Calculated properties

Calculations on a (010)-oriented SnZrS₃ surface [Pnma, orthorhombic] (d_slab = 3.7 Å) with HSE06 yield a mean NN distance of 2.428 Å, a geometric slab thickness excluding atomic radii of 2.796 Å and a minimum atomic pair distance r_min of 2.371 Å.
With r2SCAN, we obtain for a (110)-oriented TaWGe₂Si₂ surface [P4/mmm, tetragonal] (d_slab = 11.6 Å) a mean NN distance of 2.587 Å, a geometric slab thickness excluding atomic radii of 9.717 Å and a minimum atomic pair distance r_min of 2.435 Å.
Calculations on the (100) surface of SmRu2Si2 [I4/mmm] (4.2 Å film) with PBEsol yield a mean NN distance of 2.471 Å, a geometric slab thickness excluding atomic radii of 2.086 Å and a minimum atomic pair distance r_min of 2.329 Å.
With r2SCAN, we obtain for a (010)-oriented InGa₂N₂As surface [Imm2, orthorhombic] (d_slab = 5.4 Å) a mean NN distance of 2.078 Å, a geometric slab thickness excluding atomic radii of 4.685 Å and a minimum atomic pair distance r_min of 1.914 Å.
With r2SCAN, we obtain for a (100)-oriented In₃PAs₂ surface [Imm2, orthorhombic] (d_slab = 4.3 Å) a mean NN distance of 2.533 Å, a geometric slab thickness excluding atomic radii of 2.778 Å and a minimum atomic pair distance r_min of 2.488 Å.
Calculations on a (100)-oriented FrCdP surface [P4/nmm, tetragonal] (d_slab = 15.7 Å) with HSE06 yield a mean NN distance of 2.974 Å, a geometric slab thickness excluding atomic radii of 14.22 Å and a minimum atomic pair distance r_min of 2.524 Å.
With r2SCAN, we obtain for a (101̄0)-oriented RhSn surface [P6₃/mmc, hexagonal] (d_slab = 10.1 Å) a mean NN distance of 2.625 Å, a geometric slab thickness excluding atomic radii of 8.475 Å and a minimum atomic pair distance r_min of 2.587 Å.
Calculations on a (100)-oriented Nb₂TiMoC₄ surface [I4̄m2, tetragonal] (d_slab = 4.4 Å) with r2SCAN yield a mean NN distance of 2.099 Å, a geometric slab thickness excluding atomic radii of 2.345 Å and a minimum atomic pair distance r_min of 2.067 Å.
Calculations on a (110)-oriented Hf₅Ru₄Co surface [P4/mmm, tetragonal] (d_slab = 9.1 Å) with r2SCAN yield a mean NN distance of 2.682 Å, a geometric slab thickness excluding atomic radii of 6.877 Å and a minimum atomic pair distance r_min of 2.513 Å.
Calculations on the (100) surface of Ca2CuO3 [Immm] (8.1 Å film) with r2SCAN yield a mean NN distance of 2.002 Å, a geometric slab thickness excluding atomic radii of 6.603 Å and a minimum atomic pair distance r_min of 1.892 Å.
Calculations on a (112̄0)-oriented Mn₄AuC₂As surface [P6̄m2, hexagonal] (d_slab = 4.4 Å) with r2SCAN yield a mean NN distance of 2.094 Å, a geometric slab thickness excluding atomic radii of 3.976 Å and a minimum atomic pair distance r_min of 1.908 Å.
Calculations on a (112̄0)-oriented RbTlZn₂Sb₂ surface [P3̄m1, trigonal] (d_slab = 4.5 Å) with r2SCAN yield a mean NN distance of 2.769 Å, a geometric slab thickness excluding atomic radii of 3.177 Å and a minimum atomic pair distance r_min of 2.495 Å.
Calculations on a (0001)-oriented Pd₃In surface [P6₃/mmc, hexagonal] (d_slab = 9.1 Å) with r2SCAN yield a mean NN distance of 2.786 Å, a geometric slab thickness excluding atomic radii of 6.872 Å and a minimum atomic pair distance r_min of 2.779 Å.
Calculations on a slab model of the (001) surface of CaSn₂Te₃ (≈13-Å-thick layer, film plane {110} in the underlying cubic frame, outermost Te exchanged for Se) with PBEsol yield a mean NN distance of 2.934 Å, an out-of-plane distance between the outermost atoms of 10.71 Å and a separation between a replacement atom and the closest atom in the rest of the thin film of 2.782 Å.
Calculations on a (100)-oriented Mg₂Zn₃Te₅ surface [I4̄m2, tetragonal] (d_slab = 4.4 Å) with HSE06 yield a mean NN distance of 2.614 Å, a geometric slab thickness excluding atomic radii of 2.921 Å and a minimum atomic pair distance r_min of 2.572 Å.
With r2SCAN, we obtain for the (100) surface of SrRhNiGa2 [I-4m2] (4.1 Å film) a mean NN distance of 2.539 Å, a geometric slab thickness excluding atomic radii of 2.599 Å and a minimum atomic pair distance r_min of 2.415 Å.
With r2SCAN, we obtain for the (10-10) surface of Sc2InN [P63/mmc] (5.6 Å film) a mean NN distance of 2.384 Å, a geometric slab thickness excluding atomic radii of 6.634 Å and a minimum atomic pair distance r_min of 2.149 Å.
With PBEsol, we obtain for a (110)-oriented TiMnRuAl surface [F4̄3m, cubic] (d_slab = 8.4 Å) a mean NN distance of 2.493 Å, a geometric slab thickness excluding atomic radii of 6.551 Å and a minimum atomic pair distance r_min of 2.385 Å.
Calculations on a (100)-oriented LaIr₂GeSi surface [I4mm, tetragonal] (d_slab = 4.1 Å) with r2SCAN yield a mean NN distance of 2.440 Å, a geometric slab thickness excluding atomic radii of 3.310 Å and a minimum atomic pair distance r_min of 2.311 Å.
Calculations on a (101̄1)-oriented Ta₃In₂Se₆ surface [R32, rhombohedral] (d_slab = 10.1 Å) with PBEsol yield a mean NN distance of 2.615 Å, a geometric slab thickness excluding atomic radii of 9.509 Å and a minimum atomic pair distance r_min of 2.453 Å.
With r2SCAN, we obtain for a (001)-oriented SrIr₄In₆ surface [I4̄2m, tetragonal] (d_slab = 10.0 Å) a mean NN distance of 2.700 Å, a geometric slab thickness excluding atomic radii of 9.003 Å and a minimum atomic pair distance r_min of 2.585 Å.
With HSE06, we obtain for a (001)-oriented CaBiO₂Cl surface [P2₁/m, monoclinic] (d_slab = 14.9 Å) a mean NN distance of 2.265 Å, a geometric slab thickness excluding atomic radii of 13.23 Å and a minimum atomic pair distance r_min of 2.057 Å.
Calculations on the (0001) surface of Pt6Ga8Si [R-3] (10.5 Å film) with r2SCAN yield a mean NN distance of 2.512 Å, a geometric slab thickness excluding atomic radii of 8.842 Å and a minimum atomic pair distance r_min of 2.409 Å.
Calculations on a (110)-oriented MnFeAl₂ surface [Cmcm, orthorhombic] (d_slab = 8.1 Å) with PBEsol yield a mean NN distance of 2.469 Å, a geometric slab thickness excluding atomic radii of 6.592 Å and a minimum atomic pair distance r_min of 2.400 Å.
With HSE06, we obtain for the (001) surface of BaMoO4 [P21/m] (7.5 Å film) a mean NN distance of 1.881 Å, a geometric slab thickness excluding atomic radii of 5.256 Å and a minimum atomic pair distance r_min of 1.748 Å.
Calculations on a (110)-oriented CaY₂Au₂CuIn₃ surface [Amm2, orthorhombic] (d_slab = 5.4 Å) with r2SCAN yield a mean NN distance of 2.816 Å, a geometric slab thickness excluding atomic radii of 4.513 Å and a minimum atomic pair distance r_min of 2.619 Å.
Calculations on a (010)-oriented AuCu₄ surface [Immm, orthorhombic] (d_slab = 7.1 Å) with r2SCAN yield a mean NN distance of 2.488 Å, a geometric slab thickness excluding atomic radii of 5.304 Å and a minimum atomic pair distance r_min of 2.429 Å.
Calculations on a (110)-oriented Ba₅Ag surface [P4/mmm, tetragonal] (d_slab = 5.9 Å) with r2SCAN yield a mean NN distance of 3.818 Å, a geometric slab thickness excluding atomic radii of 3.171 Å and a minimum atomic pair distance r_min of 3.282 Å.
With r2SCAN, we obtain for the (11-20) surface of LaYBiTe [R3m] (9.0 Å film) a mean NN distance of 3.095 Å, a geometric slab thickness excluding atomic radii of 7.294 Å and a minimum atomic pair distance r_min of 2.968 Å.
With rVV10, we obtain for a freestanding sheet of MnCo₂Se₆ [C2/m, monoclinic] (1-layer) a mean NN distance of 2.408 Å, an out-of-plane distance between the outermost atoms of 2.994 Å, an a-axis lattice constant of 3.426 Å and a unit-cell edge length b of 17.57 Å.
Calculations on a (112̄0)-oriented Mg₂InN surface [P6₃/mmc, hexagonal] (d_slab = 6.4 Å) with r2SCAN yield a mean NN distance of 2.224 Å, a geometric slab thickness excluding atomic radii of 4.560 Å and a minimum atomic pair distance r_min of 1.971 Å.
With HSE06, we obtain for the (100) surface of Cs2RhF4Cl2 [I4/mmm] (10.4 Å film) a mean NN distance of 2.302 Å, a geometric slab thickness excluding atomic radii of 9.520 Å and a minimum atomic pair distance r_min of 1.887 Å.